Simulation summary

Calculations on YZrCo₄Sn₂ (P4/mmm, tetragonal) with r2SCAN yield a theoretical Eg of 0.0 eV.
Calculations on Ru₂HfSi (Fm3̄m, cubic) with r2SCAN yield a net spin moment of 0.0 Bohr magnetons per atom.
Calculations on Fe₃O₄ (I4₁/amd, tetragonal) (gap: HSE06, wavelength: 589, thickness: 500) with r2SCAN+U with independent particles and HSE06's gap yield a polarization-dependent absorption edge shift of 0.04 eV, an α at λ = 589 nm of 0.15 per μm, a maximum theoretical power conversion efficiency (PCE) of a solar absorber layer 500 nm thick of 2.4 % and an independent-particle electronic dielectric constant of 5.10.
Calculations on Cs2NaAcCl6 (Fm-3m) with HSE06 yield a net spin moment of 0.0 Bohr magnetons per atom.
With spin-polarised G0W0@r2SCAN, we obtain for CdNi2O3 (P-3m1) (start: r²SCAN) an energy separation from the CBM up to the lowest empty d state in one-shot GW on r2SCAN of 1.33 eV.
With r2SCAN, we obtain for Ti₂CN (P6₃/mmc, hexagonal) a mean atomic volume of 10 Å³/atom.
With r2SCAN+rVV10, we obtain for La₂ThSnSe₃ (Cc, monoclinic) a formation energy of -1.8 eV per atom.
With r2SCAN, we obtain for Si2O3Br2 (I213) a density ρ of 2.76 g/cm³, an energy above the convex hull of competing phases of 46 meV/atom and an atomisation energy per atom of 5.16 eV per atom.
Calculations on BaGa₂Se₄ (Cccm, orthorhombic) with HSE06 yield a theoretical minimum direct band gap of 2.96 eV.
Calculations on Na₂SO₄ (I4̄2m, tetragonal) with PBE yield a density ρ of 2.02 g/cm³, an energy above the convex hull of competing phases of 10 meV/atom and an atomisation energy per atom of 4.32 eV per atom. Experiment gives Na2SO4 (Fddd) a density of 2.66 g/cm³ (298 K) and a cohesive energy of 2877.2 kJ/mol (enthalpy of atomisation at 298 K).
With optB86b-vdW, we obtain for OH₂Br₂ (P2₁, monoclinic) a density ρ of 3.14 g/cm³ and an energy above the convex hull of competing phases of 45 meV/atom.
With r2SCAN+U, we obtain for Na₂MnO₃ (C2/m, monoclinic) a formation energy of -1.9 eV per atom.